Relaxed structures from a DFT study of Cu on Al's site at the Al core of the 30° Shockley partial in AlSb (F-43m)

They can include metastable forms and reference structures, such as a clean host or a free molecule. Learned potentials proposed many of the starting structures, and made any amorphous part.

The defect in the dipole's cell (Al287CuSb288), relaxed in r2SCAN:
576
Lattice="23.3494 -21.4254 1.0394 22.1577 21.4254 -0.9375 0 0 17.4789" pbc="T T T"
Sb 13.611 10.269 -0.418
Al 31.295 11.132 -0.324
Al 16.152 11.151 -0.279
Sb 16.187 13.837 -0.277
Sb 18.728 6.693 -0.22
Sb 26.307 6.667 -0.18
Al 21.26 7.567 -0.183
Al 28.823 7.551 -0.234
Sb 21.231 10.241 -0.199
Sb 28.789 10.223 -0.24
Al 23.757 11.124 -0.189
Al 18.731 14.704 -0.165
Al 26.277 14.689 -0.179
Al 26.382 3.994 -0.119
Sb 23.759 13.799 -0.149
Sb 18.817 17.378 -0.061
Sb 26.304 17.365 -0.094
Al 23.996 0.433 0.035
Al 16.572 0.461 0.044
Al 21.348 18.283 -0.038
Sb 14.119 -0.487 0.135
Al 29.262 -3.123 0.24
Sb 34.53 -3.821 0.343
Al 14.142 -3.17 0.301
Al 11.686 -6.873 0.505
Al 34.442 -6.519 0.468
Sb 11.714 -4.242 0.511
Sb 9.137 -7.637 0.646
Al 6.648 -3.15 0.775
Cu 37.004 -3.087 0.86
Sb 6.703 -0.456 0.936
Al 4.256 0.49 1.049
Sb 44.911 -0.461 1.177
Al 42.411 0.445 1.246
Sb 4.615 3.148 1.325
Al 7.183 4.022 1.395
Sb 37.181 -0.569 1.544
Sb 7.245 6.704 1.492
Al 37.578 4.056 1.644
Sb 37.62 6.722 1.672
Al 9.796 7.572 1.692
Al 12.35 11.226 1.732
Sb 12.441 3.08 1.823
Sb 35.087 3.201 1.816
Al 32.586 7.608 1.813
Sb 32.569 10.269 1.837
Al 14.968 4.016 1.946
Sb 14.91 6.695 1.856
Sb 30.092 6.674 1.942
Al 17.445 7.584 1.949
Sb 17.429 10.266 1.917
Sb 10.441 -0.67 1.999
Al 30.156 3.997 2.01
Sb 22.525 6.673 2.011
Al 25.047 7.556 2.005
Sb 25.014 10.229 1.993
Al 19.967 11.136 1.983
Al 27.532 11.112 1.953
Sb 19.985 13.811 2.022
Sb 27.524 13.784 1.988
Al 22.513 14.701 2.047
Sb 32.723 -0.451 2.131
Sb 20.073 3.119 2.062
Sb 27.649 3.104 2.069
Al 22.597 4 2.077
Sb 22.57 17.378 2.146
Al 25.092 18.284 2.12
Sb 25.297 -0.461 2.215
Al 20.235 0.449 2.24
Al 27.809 0.431 2.177
Sb 17.728 -0.449 2.289
Al 12.823 0.452 2.252
Sb 20.409 -18.3 2.414
Al 22.927 -17.389 2.368
Sb 22.994 -14.715 2.449
Al 22.987 -6.691 2.446
Sb 22.924 -4.017 2.371
Al 17.876 -3.123 2.403
Al 25.446 -3.131 2.374
Al 17.971 -13.819 2.518
Al 25.522 -13.82 2.454
Sb 17.975 -11.146 2.541
Sb 25.548 -11.144 2.481
Al 20.491 -10.255 2.488
Al 28.081 -10.254 2.523
Sb 20.467 -7.581 2.466
Sb 28.075 -7.577 2.489
Sb 15.376 -4.035 2.5
Sb 30.573 -4.003 2.459
Al 33.117 -3.081 2.455
Al 15.42 -6.712 2.553
Al 30.61 -6.677 2.558
Al 10.403 -3.285 2.623
Sb 33.175 -11.152 2.673
Al 12.936 -10.3 2.682
Sb 12.922 -7.635 2.715
Sb 35.712 -7.49 2.686
Al 35.047 0.663 2.694
Al 7.876 -6.76 2.845
Al 38.24 -6.563 2.865
Sb 7.889 -4.094 2.909
Sb 38.358 -3.81 2.958
Al 8.169 0.462 3.004
Al 40.94 -3.101 3.172
Sb 3.09 -0.458 3.243
Al 0.599 0.463 3.309
Sb 41.177 -0.439 3.431
Al 38.67 0.419 3.563
Sb 8.505 3.09 3.563
Sb 38.811 3.116 3.788
Al 11.081 3.925 3.939
Sb 11.078 6.632 3.906
Al 36.366 7.595 3.876
Sb 13.608 10.283 3.944
Al 33.872 4.146 4.01
Sb 33.832 6.792 3.998
Al 13.61 7.581 4.013
Al 31.311 11.132 4.041
Sb 18.721 6.686 4.147
Al 28.833 7.564 4.131
Sb 28.798 10.236 4.128
Al 16.136 11.203 4.061
Sb 16.148 13.916 4.059
Sb 16.253 3.119 4.172
Sb 31.421 3.1 4.183
Al 18.788 4.009 4.227
Al 26.385 3.995 4.247
Sb 26.318 6.67 4.187
Al 21.255 7.564 4.187
Sb 21.232 10.24 4.169
Al 23.758 11.127 4.181
Sb 23.771 13.805 4.219
Al 18.712 14.72 4.197
Al 26.292 14.697 4.19
Al 31.507 0.405 4.337
Sb 23.872 3.108 4.27
Sb 18.79 17.393 4.329
Sb 26.348 17.378 4.275
Al 21.325 18.29 4.345
Sb 21.533 -0.454 4.412
Sb 29.008 -0.464 4.411
Al 24.037 0.437 4.391
Al 16.406 0.453 4.441
Sb 24.171 -18.285 4.548
Al 21.657 -3.126 4.547
Al 19.158 -17.399 4.618
Al 26.707 -17.38 4.557
Sb 26.785 -14.704 4.642
Al 21.735 -13.822 4.643
Sb 24.258 -7.579 4.639
Sb 19.147 -4.021 4.583
Sb 26.731 -4.023 4.579
Al 29.261 -3.125 4.612
Sb 13.878 -0.469 4.562
Sb 19.218 -14.72 4.688
Al 29.325 -13.815 4.706
Sb 21.751 -11.145 4.67
Sb 29.365 -11.132 4.721
Al 16.719 -10.264 4.737
Al 24.276 -10.254 4.663
Sb 16.696 -7.592 4.722
Al 19.207 -6.695 4.653
Al 26.789 -6.696 4.661
Sb 34.494 -3.877 4.74
Al 14.099 -3.14 4.674
Sb 14.214 -11.172 4.836
Al 31.905 -10.234 4.834
Sb 31.925 -7.54 4.77
Al 11.628 -6.702 4.882
Al 34.46 -6.581 4.859
Sb 11.593 -4.003 4.895
Sb 9.132 -7.624 5.014
Al 6.715 -3.156 5.141
Al 37.075 -3.048 5.213
Sb 6.982 -0.472 5.245
Al 35.101 0.718 5.298
Al 4.453 0.458 5.381
Sb 44.839 -0.455 5.574
Al 42.348 0.467 5.667
Sb 4.643 3.131 5.684
Al 7.199 4.009 5.745
Sb 37.429 -0.446 5.776
Sb 7.252 6.692 5.849
Al 37.605 4.082 5.992
Sb 37.631 6.742 6.045
Al 9.798 7.561 6.056
Al 12.343 11.194 6.111
Sb 12.4 3.054 6.215
Sb 35.112 3.242 6.158
Sb 14.895 6.68 6.226
Al 32.583 7.612 6.212
Sb 32.568 10.273 6.217
Al 14.944 3.993 6.322
Al 30.146 4.005 6.347
Sb 30.087 6.68 6.312
Al 17.43 7.588 6.304
Sb 17.413 10.277 6.26
Al 19.958 11.135 6.345
Al 27.532 11.108 6.324
Sb 20.079 3.118 6.426
Sb 27.642 3.106 6.439
Al 22.601 4 6.444
Sb 22.528 6.673 6.377
Al 25.05 7.554 6.37
Sb 25.014 10.227 6.361
Sb 19.977 13.812 6.378
Sb 27.519 13.778 6.363
Al 22.509 14.701 6.407
Sb 32.937 -0.395 6.487
Sb 22.575 17.377 6.507
Al 25.099 18.288 6.477
Sb 17.758 -0.455 6.589
Sb 25.264 -0.463 6.608
Al 20.257 0.448 6.57
Al 27.764 0.433 6.582
Al 22.92 -17.382 6.746
Sb 22.923 -4.016 6.747
Al 25.445 -3.132 6.746
Sb 20.397 -18.283 6.796
Sb 22.993 -14.708 6.822
Al 25.519 -13.81 6.826
Sb 20.467 -7.575 6.843
Al 22.988 -6.689 6.819
Sb 15.378 -4.042 6.84
Sb 30.594 -3.985 6.829
Al 17.877 -3.127 6.756
Al 12.665 0.433 6.804
Al 17.981 -13.804 6.888
Sb 17.979 -11.134 6.916
Sb 25.55 -11.134 6.851
Al 20.495 -10.248 6.861
Al 28.085 -10.246 6.896
Sb 28.084 -7.568 6.86
Al 15.426 -6.716 6.908
Al 30.621 -6.667 6.931
Al 33.131 -3.044 6.865
Sb 33.169 -11.168 7.044
Al 12.936 -10.302 7.019
Sb 12.926 -7.639 7.01
Sb 35.71 -7.535 7.086
Al 7.872 -6.771 7.224
Al 10.377 -3.282 7.198
Al 38.255 -6.67 7.322
Sb 7.868 -4.109 7.316
Sb 38.307 -3.991 7.444
Sb 3.135 -0.453 7.537
Al 40.869 -3.122 7.557
Al 0.638 0.462 7.631
Al 8.006 0.487 7.561
Sb 10.373 -0.663 7.812
Sb 41.069 -0.449 7.838
Al 38.566 0.481 8.015
Sb 8.464 3.116 7.955
Sb 38.791 3.153 8.171
Al 36.363 7.61 8.249
Al 11.056 3.933 8.322
Sb 11.065 6.633 8.281
Sb 13.609 10.26 8.32
Al 33.862 4.055 8.371
Sb 33.852 6.725 8.368
Al 13.603 7.566 8.386
Al 31.297 11.129 8.413
Sb 16.273 3.12 8.536
Sb 31.386 3.132 8.543
Sb 18.724 6.697 8.503
Al 28.825 7.552 8.505
Sb 21.227 10.242 8.533
Sb 28.791 10.224 8.499
Al 16.151 11.144 8.451
Al 23.754 11.124 8.547
Sb 16.181 13.826 8.466
Al 31.597 0.469 8.632
Sb 23.867 3.106 8.643
Al 18.797 4.022 8.586
Al 26.382 3.996 8.619
Sb 26.309 6.668 8.559
Al 21.257 7.568 8.552
Sb 23.756 13.799 8.586
Al 18.722 14.703 8.569
Al 26.275 14.688 8.559
Sb 26.303 17.363 8.649
Sb 29.089 -0.452 8.746
Sb 18.788 17.378 8.681
Al 21.329 18.284 8.708
Sb 21.482 -0.451 8.793
Al 23.994 0.434 8.774
Al 16.572 0.462 8.782
Sb 24.181 -18.287 8.912
Al 26.717 -17.385 8.915
Sb 26.74 -4.014 8.946
Al 21.642 -3.123 8.916
Sb 14.119 -0.487 8.873
Al 19.15 -17.389 9
Sb 26.788 -14.709 9.004
Al 21.734 -13.819 9.016
Sb 21.755 -11.143 9.041
Al 24.279 -10.251 9.034
Sb 24.264 -7.576 9.008
Al 19.194 -6.69 9.025
Al 26.794 -6.689 9.03
Sb 19.129 -4.015 8.955
Al 14.143 -3.171 9.04
Al 29.272 -3.119 8.98
Sb 19.216 -14.713 9.062
Al 29.329 -13.83 9.07
Sb 29.361 -11.145 9.09
Al 16.708 -10.259 9.11
Sb 16.68 -7.585 9.097
Sb 31.911 -7.555 9.146
Sb 34.462 -3.904 9.143
Sb 14.192 -11.145 9.209
Al 31.9 -10.249 9.206
Al 11.688 -6.876 9.245
Al 34.445 -6.607 9.244
Sb 11.715 -4.244 9.251
Sb 9.139 -7.639 9.384
Al 6.648 -3.152 9.516
Al 37.022 -3.068 9.65
Sb 6.702 -0.458 9.677
Al 4.254 0.486 9.793
Sb 44.905 -0.461 9.916
Al 42.404 0.445 9.994
Sb 37.203 -0.416 10.146
Sb 4.611 3.143 10.067
Al 7.179 4.015 10.136
Sb 7.238 6.694 10.233
Al 37.577 4.069 10.39
Sb 37.621 6.731 10.417
Al 9.789 7.554 10.434
Al 12.342 11.178 10.484
Sb 12.44 3.076 10.562
Sb 35.071 3.244 10.566
Sb 14.909 6.689 10.595
Al 32.585 7.613 10.557
Sb 17.431 10.245 10.645
Sb 32.569 10.273 10.579
Sb 10.441 -0.672 10.739
Al 14.966 4.011 10.685
Al 30.153 4.001 10.749
Sb 22.522 6.675 10.747
Sb 30.092 6.677 10.683
Al 17.447 7.571 10.68
Al 25.045 7.556 10.743
Sb 25.012 10.23 10.73
Al 19.964 11.13 10.718
Al 27.531 11.112 10.691
Sb 27.523 13.783 10.726
Sb 20.07 3.122 10.798
Sb 27.647 3.106 10.808
Al 22.595 4.002 10.815
Sb 19.984 13.806 10.753
Al 22.51 14.698 10.782
Sb 32.74 -0.453 10.869
Al 27.802 0.434 10.918
Sb 22.559 17.374 10.886
Al 25.084 18.281 10.86
Sb 25.292 -0.459 10.954
Sb 17.727 -0.447 11.028
Al 12.823 0.449 10.991
Al 20.233 0.452 10.977
Al 22.922 -17.392 11.112
Sb 22.921 -4.015 11.108
Al 17.876 -3.122 11.142
Al 25.442 -3.13 11.108
Sb 20.403 -18.3 11.158
Sb 22.992 -14.716 11.19
Al 25.52 -13.823 11.195
Sb 25.545 -11.146 11.221
Al 20.492 -10.251 11.228
Sb 20.467 -7.578 11.206
Sb 28.07 -7.581 11.23
Al 22.987 -6.689 11.184
Sb 15.377 -4.034 11.24
Sb 30.56 -4.01 11.207
Al 17.973 -13.811 11.262
Sb 17.976 -11.14 11.282
Al 28.078 -10.258 11.264
Al 15.421 -6.711 11.294
Al 30.603 -6.686 11.308
Al 33.09 -3.08 11.266
Sb 33.164 -11.175 11.418
Al 12.939 -10.301 11.429
Al 10.404 -3.287 11.362
Al 35.058 0.706 11.384
Sb 12.924 -7.636 11.457
Sb 35.712 -7.552 11.46
Al 7.877 -6.763 11.583
Sb 7.891 -4.097 11.648
Al 38.264 -6.702 11.687
Al 8.168 0.458 11.745
Sb 38.314 -4.027 11.828
Al 40.879 -3.156 11.922
Sb 3.082 -0.461 11.984
Al 0.588 0.455 12.054
Sb 41.154 -0.488 12.157
Al 38.655 0.372 12.295
Sb 8.503 3.084 12.303
Sb 38.799 3.077 12.522
Sb 11.074 6.62 12.649
Al 36.37 7.585 12.627
Al 11.079 3.916 12.68
Sb 33.828 6.804 12.749
Sb 13.609 10.254 12.695
Al 33.863 4.164 12.757
Al 13.608 7.56 12.757
Al 16.154 11.126 12.82
Al 31.309 11.132 12.784
Sb 16.188 13.799 12.828
Sb 16.253 3.118 12.912
Sb 31.417 3.103 12.92
Sb 18.72 6.684 12.887
Sb 26.316 6.671 12.926
Al 21.253 7.563 12.926
Al 28.83 7.565 12.871
Sb 21.23 10.239 12.907
Sb 28.796 10.237 12.867
Al 23.757 11.125 12.919
Al 18.719 14.692 12.942
Al 26.291 14.695 12.928
Sb 23.87 3.109 13.009
Al 18.788 4.008 12.967
Al 26.382 3.996 12.987
Sb 23.77 13.803 12.956
Sb 26.348 17.375 13.01
Sb 29.008 -0.463 13.145
Al 24.035 0.438 13.132
Al 31.509 0.407 13.073
Sb 18.765 17.365 13.069
Al 21.302 18.275 13.086
Sb 21.53 -0.452 13.151
Al 16.406 0.453 13.181
Sb 24.163 -18.293 13.292
Al 26.7 -17.386 13.299
Sb 19.146 -4.021 13.323
Sb 26.714 -4.025 13.315
Al 21.656 -3.124 13.286
Sb 13.878 -0.469 13.302
Al 19.14 -17.414 13.361
Sb 19.212 -14.732 13.428
Sb 26.779 -14.71 13.384
Al 21.728 -13.829 13.383
Al 29.319 -13.822 13.447
Sb 21.746 -11.151 13.41
Al 24.271 -10.259 13.402
Sb 24.252 -7.583 13.378
Al 19.206 -6.695 13.393
Al 26.78 -6.699 13.4
Al 14.099 -3.141 13.415
Al 29.238 -3.126 13.352
Sb 29.356 -11.141 13.462
Al 16.719 -10.264 13.479
Sb 16.696 -7.593 13.464
Sb 31.911 -7.556 13.516
Sb 34.465 -3.909 13.517
Sb 14.217 -11.18 13.583
Al 31.897 -10.248 13.577
Al 11.628 -6.702 13.622
Al 34.448 -6.612 13.613
Sb 11.593 -4.004 13.635
Sb 9.132 -7.624 13.755
Al 6.714 -3.158 13.878
Sb 6.98 -0.474 13.985
Al 35.109 0.684 14.004
Al 37.051 -3.151 14.057
Al 4.451 0.455 14.12
Sb 44.819 -0.468 14.314
Al 42.316 0.431 14.401
Sb 4.643 3.128 14.424
Sb 37.418 -0.519 14.504
Al 7.198 4.007 14.484
Sb 7.25 6.689 14.589
Al 37.603 4.026 14.739
Sb 37.633 6.699 14.793
Al 9.795 7.557 14.796
Sb 35.105 3.209 14.887
Al 12.34 11.19 14.851
Sb 12.4 3.052 14.956
Sb 14.897 6.674 14.972
Al 32.58 7.614 14.96
Sb 17.426 10.249 15.026
Sb 32.566 10.274 14.962
Al 14.945 3.989 15.065
Al 30.144 4.005 15.086
Sb 22.526 6.673 15.117
Sb 30.085 6.68 15.051
Al 17.437 7.569 15.059
Al 25.048 7.555 15.11
Sb 25.011 10.228 15.101
Al 19.963 11.127 15.09
Al 27.53 11.108 15.064
Sb 19.986 13.803 15.125
Sb 27.517 13.778 15.103
Al 22.514 14.696 15.149
Sb 32.936 -0.412 15.209
Sb 20.078 3.119 15.168
Sb 27.64 3.105 15.178
Al 22.601 4 15.184
Sb 22.58 17.372 15.238
Al 25.1 18.287 15.211
Sb 17.758 -0.455 15.33
Sb 25.265 -0.463 15.346
Al 20.256 0.449 15.311
Al 27.767 0.431 15.32
Sb 20.377 -18.314 15.534
Al 22.901 -17.397 15.487
Sb 22.917 -4.019 15.486
Al 17.878 -3.128 15.496
Al 25.438 -3.133 15.486
Al 12.666 0.432 15.544
Sb 22.982 -14.72 15.561
Al 17.974 -13.821 15.628
Al 25.51 -13.818 15.567
Sb 25.542 -11.142 15.591
Al 20.49 -10.256 15.601
Al 28.077 -10.252 15.636
Sb 20.464 -7.582 15.583
Sb 28.072 -7.575 15.598
Al 15.425 -6.716 15.648
Al 22.983 -6.693 15.559
Sb 15.379 -4.042 15.581
Sb 30.558 -3.991 15.558
Al 33.091 -3.067 15.637
Sb 17.975 -11.148 15.657
Al 30.606 -6.67 15.672
Sb 33.166 -11.174 15.784
Al 12.935 -10.303 15.76
Sb 12.925 -7.64 15.75
Sb 35.714 -7.543 15.831
Al 10.376 -3.282 15.936
Al 7.87 -6.77 15.963
Al 38.276 -6.702 16.03
Sb 7.867 -4.109 16.055
Sb 38.259 -4.061 16.309
Al 40.823 -3.189 16.311
Sb 3.132 -0.453 16.274
Al 8.006 0.488 16.3
Al 0.632 0.458 16.364
Sb 10.373 -0.663 16.551
Sb 41.067 -0.504 16.59
Sb 8.466 3.118 16.694
Al 38.543 0.329 16.792
Sb 38.763 3.05 16.932
Sb 11.067 6.637 17.021
Al 36.363 7.597 16.982
Al 11.058 3.936 17.062
Al 33.868 4.03 17.105
Sb 33.855 6.707 17.108
Al 13.605 7.573 17.128
Sb 16.275 3.12 17.279
Sb 31.385 3.13 17.279
Al 18.799 4.019 17.334
Al 31.606 0.468 17.359
Sb 23.867 3.105 17.383
Sb 21.484 -0.452 17.533
Sb 29.095 -0.454 17.482
Sb 24.18 -18.291 17.647
Al 19.12 -17.435 17.741
Al 26.716 -17.385 17.652
Sb 26.788 -14.708 17.742
Sb 24.259 -7.583 17.748
Sb 19.129 -4.017 17.695
Sb 26.731 -4.017 17.687
Al 21.642 -3.124 17.658
Sb 19.2 -14.747 17.8
Al 21.72 -13.838 17.755
Al 29.33 -13.826 17.809
Sb 21.747 -11.158 17.78
Sb 29.365 -11.14 17.828
Al 16.706 -10.264 17.847
Al 24.271 -10.26 17.774
Sb 16.679 -7.59 17.836
Al 19.193 -6.693 17.765
Al 26.788 -6.693 17.77
Sb 14.192 -11.155 17.946
Al 31.903 -10.232 17.941
Sb 31.922 -7.537 17.876
